{"compound": "Hg₃Sb₂AsP₃", "space_group": "#8", "method": "optB88-vdW", "remark": "doubtful: it includes the strain energy of another functional's geometry", "formation energy from the elements [eV atom⁻¹]": 0.08}
{"compound": "strontium magnesium palladium germanide (SrMgPdGe₂)", "space_group": "#119", "method": "PET-MAD-S 1.6 (machine-learned potential)", "average volume per atom [Å^3/atom]": 20.9}